DFT results

* TaAs [I41md], dilute Sr solute: r²SCAN (remark: it replaces Ta) heat of solution at saturation 4.03 eV, change of volume 17.3 Å³ per solute atom
* alpha-HgS, mercury-on-sulfur antisite defect: r²SCAN+rVV10 with HSE06 band edges (remark: further charges may be stable) emission width at 300 K (electron capture at charge +2) 0.38 eV
* orthorhombic perovskite YGaO3, electron trapped by its own lattice distortion: r²SCAN (remark: no self-trapped carrier was found) trapping energy 0.00 eV
* BaSrCa2Se4 [P2/m, No. 10], (3 1 -1) facet, BaSrCa2Se4-terminated, with BaSrCa2Se4 beneath, from the bulk band edges: HSE06 electron affinity 2.27 eV
* γ-Ca3(PO4)2, sodium at the calcium position, Wyckoff 6c, x = 0, y = 0, z = 0.2: r²SCAN with HSE06 band edges (remark: further charges may be stable) transition level above valence band (0/-1) 1.34 eV, transition level below conduction band (0/-1) 6.15 eV
* Ba2Hf3O8 [C2/m, No. 12], hafnium interstitial, at the chemical potential limit most favorable to the defect: r²SCAN with HSE06 band edges (remark: further charges may be stable) formation energy with Fermi level in mid gap -2.55 eV
* BaAgP [P63/mmc, No. 194], (10-11) facet, terminated by a half-occupied layer of Ba, with Ag beneath, from the bulk band edges: HSE06 electron affinity 1.58 eV
* MgRu2O6 [P321, No. 150], (0001) facet, terminated by 3 O (out of 9 O), with MgRu3, 9 O and Mg2Ru3 beneath: r²SCAN work function 5.82 eV
* Mg2Si2As3P [C2, No. 5], oxygen at the phosphorus position: r²SCAN with HSE06 band edges unpaired electrons (charge +1) 0.00, unpaired electrons (charge 0) 1, unpaired electrons (charge -1) 0.00
* NiRhBO5 [Cc]: r²SCAN energy of formation -1.32 eV/atom
* hexagonal BN, oxygen interstitial migration, q=-2: HSE06 migration barrier (within the (0 0 1) plane) 0.34 eV
* AgSb2F12 [P-1], (001) surface, ending in F over F and SbF, from the bulk band edges: HSE06 (remark: The electron affinity lies outside the usual range, so it may be wrong) electron affinity 8.61 eV
* La21Mn8C12Bi7 [Fm-3m, No. 225], (1 1 1) facet, La-terminated, with Mn beneath: r²SCAN work function 2.77 eV
* Ge3TeSe2 [P3m1, No. 156], tellurium-on-selenium antisite defect, 1b site (1/3, 2/3, 0.8), under the growth conditions most favorable for the defect: r²SCAN+rVV10 with HSE06 band edges formation energy with Fermi level in mid gap 0.13 eV
* Cu2HgGe0.4Sn0.6S4 [I-42m, No. 121], disordered solid solution: r²SCAN volume 20.7 Å³/atom
* Sr2TeF2 [I4/mmm, No. 139], vacant fluorine site: r²SCAN with HSE06 band edges unpaired electrons (charge +1) 0.00, unpaired electrons (charge 0) 1, unpaired electrons (charge -1) 0.00
* Ni3Si0.25Sn0.75 [Pm-3m], random alloy: r²SCAN energy of formation -0.19 eV/atom
* BaMoO3(SeO3) [P21/c, No. 14], potassium at the barium position, at the chemical potential limit most favorable to the defect: r²SCAN with HSE06 band edges formation energy with Fermi level in mid gap 0.38 eV
* Sr2ZnO3 [Pnma, No. 62], vacant zinc site: r²SCAN with HSE06 band edges (remark: further charges may be stable) zero phonon line (electron capture at charge -1) 2.86 eV, relaxation energy (electron capture at charge -1) 0.92 eV, mean phonon energy (electron capture at charge -1) 41 meV, lower bound on the Huang Rhys factor (electron capture at charge -1) 22.6, classical barrier to nonradiative capture (electron capture at charge -1) 1.02 eV, emission peak if radiative (electron capture at charge -1) 1.94 eV
* H-type La2Si2O7, hydrogen interstitial defect: r²SCAN with HSE06 band edges transition level above valence band (+1/-1) 4.21 eV, transition level below conduction band (+1/-1) 2.63 eV
* Mn3As2 [C2/m, No. 12], (1 0 1) facet, As-terminated, with As and 2 Mn beneath: r²SCAN outer atoms move out from slab middle (As) -0.09 Å
* CsNbN2 [Fd-3m, No. 227], (1 1 0) facet, terminated by a half-occupied layer of N, with CsNbN beneath, from the bulk band edges: r²SCAN ionization energy 2.72 eV
* full-Heusler Pd2MnGe, (1 1 1) facet, Pd-terminated, with Ge beneath and, on the other side, Mn-terminated, with Pd beneath: r²SCAN mean surface energy 1.26 J/m², mean tensile surface stress averaged over directions 2.4 N/m
* Ba2Y2O5 [C2/m], Ba on Y's site: HSE06 (remark: further charges may be stable) transition level above valence band (0/-1) 1.04 eV, transition level below conduction band (0/-1) 3.31 eV
* SrWON2 [P1, No. 1], vacant nitrogen site, 1a site at (0.26, 0.71, 0.74): r²SCAN with HSE06 band edges (remark: further charges may be stable) unpaired electrons (charge +3) 0.00, unpaired electrons (charge +2) 1, unpaired electrons (charge +1) 0.00
* Mg2RuH6 [Fm-3m], (110) surface, ending in half a plane of H over Mg2RuH2: r²SCAN outer atoms move out from slab middle (H) -0.04 Å
* LiTa3O8 [C2/c, No. 15], vacant tantalum site, Wyckoff site 8f, x = 0.24, y = 0.09, z = 0.75, optimal growth conditions for forming this defect: r²SCAN with HSE06 band edges formation energy with Fermi level in mid gap 5.70 eV
* SrVI4 [C2/m, No. 12]: r²SCAN+U+rVV10 net moment 0.50 μB/atom
* WMoSeS3 [P3m1], S vacancy, site 1b at 1/3 2/3 0.43: r²SCAN+rVV10 with HSE06 band edges unpaired electrons (charge 0) 0.00, unpaired electrons (charge -1) 1, unpaired electrons (charge -2) 0.00
* Mg6TiO8 [Fm-3m], interstitial Mg: HSE06 (remark: further charges may be stable) transition level above valence band (+2/+1) 4.30 eV, transition level below conduction band (+2/+1) 1.17 eV
* BaCuSi4O10 [P4/ncc, No. 130], (0 0 1) facet, terminated by a half-occupied layer of Ba, with CuO4 beneath, from the bulk band edges: r²SCAN ionization energy 3.84 eV
* CaP2O6 [P21/c], (001) surface, ending in O over PO2 and O, from the bulk band edges: r²SCAN electron affinity 3.44 eV